Simulation summary

GaAsSb (Sb content 43.75%)/CdSSe (Se content 31.25%) interface (substrate: GaP0.375Sb0.625(110)) by HSE06 + SOC → ΔEv (GaAs0.5625Sb0.4375 relative to CdS0.6875Se0.3125) 1.493 eV, computed energy gap of GaAs0.5625Sb0.4375 0.734 eV, computed energy gap of CdS0.6875Se0.3125 1.792 eV
amorphous alumina with a crystalline Ag3Ta overlayer, interfacial oxygen 4.5 nm⁻² by DFT (r2SCAN) (remark: a learned potential made the glass) → Φm of the separated electrode 5.403 eV, work of adhesion Wad for rigid separation 2.584 J/m²
molybdenum dioxide (100) (tugarinovite type) covered by iridium(111) by r²SCAN+rVV10 → equilibrium interfacial distance d0 1.95 Å
β-(Al0.625Ga0.375)2O3/β-Al1.5In0.25Ga0.25O3 interface (substrate: β-Al1.5Ga0.5O3(−201)) by a dielectric-dependent hybrid + SOC → ΔEc (β-Al1.5In0.25Ga0.25O3 relative to β-(Al0.625Ga0.375)2O3) -0.116 eV, computed energy gap of β-(Al0.625Ga0.375)2O3 6.748 eV, computed energy gap of β-Al1.5In0.25Ga0.25O3 6.411 eV